Simulation summary

- Pnma GeS(100) on P42/mnm TiO2(100), fit 2: r²SCAN+rVV10 ideal work of separation 0.282 J/m^2, shortest interfacial contact distance 2.90 Å, interface dipole Δ -0.396 eV
- Pt (111)/Zn₂PN₃ (100) stack: r²SCAN+rVV10 (remark: this method failed a lab check: work of separation) ideal work of separation 2.09 J/m^2
- HfN (100)/Rb₂HgO₂ (001) stack, coincidence cell 2: r²SCAN+rVV10 (remark: this method failed a lab check: work of separation) ideal work of separation 1.86 J/m^2
- In (101)/ZnTe (110) stack: r²SCAN+rVV10 (remark: this method failed a lab check: work of separation) ideal work of separation 0.424 J/m^2
- Au (111)/Ti₂O₃ (0001) stack: r²SCAN+rVV10 ideal work of separation 2.18 J/m^2, shortest interfacial contact distance 2.79 Å, contact potential 1.73 eV
- La(111) on YOF(0001) (rhombohedral oxyfluoride structure): r²SCAN+rVV10 (remark: this method failed a lab check: a work of adhesion's change between two substrates) ideal work of separation 0.840 J/m^2, interfacial work of adhesion (bounded above by 2γ of the metal) 0.841 J/m^2, angle of contact 90.7 deg
- BaO (100)/K₂Se (110) stack, coincidence cell 2: r²SCAN+rVV10 ideal work of separation 0.364 J/m^2, shortest interfacial contact distance 2.87 Å, interface dipole Δ -0.514 eV
- CoAl (110)/NiAl (110) stack: r²SCAN+rVV10 ideal work of separation 4.61 J/m^2, shortest interfacial contact distance 2.44 Å, contact potential 0.0555 eV
- YPtSb (110)/CdTe (110) stack: r²SCAN+rVV10 ideal work of separation 1.34 J/m^2, shortest interfacial contact distance 2.80 Å, interface dipole Δ -0.214 eV
- Fm-3m ScS(100) on P213 CoSi(110): r²SCAN+rVV10 ideal work of separation 1.61 J/m^2, shortest interfacial contact distance 2.45 Å, contact potential -2.29 eV
- ScPdSb (110)/cubic GaN (110) stack: r²SCAN+rVV10 ideal work of separation 1.70 J/m^2, shortest interfacial contact distance 2.07 Å, interface dipole Δ -0.465 eV
- TaTe₂ (20-1)/Zn₂PN₃ (100) stack, coincidence cell 2: r²SCAN+rVV10 (remark: this method failed a lab check: work of separation) ideal work of separation 0.458 J/m^2